Computed values

A two-dimensional structure of indium gallium selenide (InGaSe₃) (C2/m) (thickness 1 layer) was studied in HSE06+D3(BJ), where its IP equals 6.84 eV.